DFT results

Formula	Symmetry	System	Theory	Remark	Result
Hf	P63/mmc	V on Hf's site at the I2 stacking fault on (0001)	RPBE on r2SCAN geometries	not checked against measurements	segregation energy at the site closest to the fault plane (negative = bound) -0.049 eV; segregation energy at the lowest-energy site near the fault (negative = bound) -0.076 eV
Al1 Ru1	Pm-3m	Cr on Ru's site at the top of the slip by [001] on (110)	RPBE on r2SCAN geometries	not checked against measurements; the straight path's top, though a path that relaxes sideways is lower	E_seg at the near-fault site favoured by r2SCAN but not by this method, negative for binding -0.053 eV
Hf1 N1	Fm-3m	Ga on Hf's site at the coherent twin boundary through the cations on (111)	RPBE on r2SCAN geometries	not checked against measurements	segregation energy at the site closest to the fault plane (negative = bound) 0.358 eV; segregation energy at the lowest-energy site near the fault (negative = bound) -0.048 eV
Cd1 Se1	P63mc	Ca on Cd's site at the I2 stacking fault on (0001), charge state 0	HSE06 on r2SCAN geometries (VASP)	not checked against measurements	segregation energy at the site closest to the fault plane (negative = bound) 0.033 eV; segregation energy at the lowest-energy site near the fault (negative = bound) 0.013 eV